r2SCAN+rVV10 predicts that the reaction [C2H6N]* + RuCpEt(CO)2 → [C2H6N]Ru(C5H5)Et(CO)* + CO (RuCpEt(CO)2 = dicarbonyl(cyclopentadienyl)(ethyl)ruthenium) at a full inhibitor layer of bis(dimethylamino)dimethylsilane (bound by SiMe2(NMe2)2 → SiC4H12N* + C2H6N*; 1.1 per nm²) on bare TiN(100) slab (cell footprint 1.78 nm²) (remark: an unconfirmed saddle; its electronic state is in doubt) has a d_TS(Ru–N), reacting atoms of 2.26 Å and a d_TS(Ru–C), reacting atoms of 2.65 Å.

r2SCAN+rVV10 predicts that the reaction [C2H2N3]* + Ru(tmm)(CO)3 → [C2H2N3]Ru(tmm)(CO)2* + CO (Ru(tmm)(CO)3 = tricarbonyl(trimethylenemethane)ruthenium) at a full inhibitor layer of 1,2,4-triazole (bound by triazole → C2H2N3* + ½ H2; 5.4 per nm²), less one molecule per cell, on bare Cu(111) (1.48 nm² cell) (remark: a spectator ligand has slipped on or left its metal; an unconfirmed saddle; its electronic state is in doubt) has a d_TS(Ru–N), reacting atoms of 2.21 Å and a d_TS(Ru–C), reacting atoms of 2.48 Å.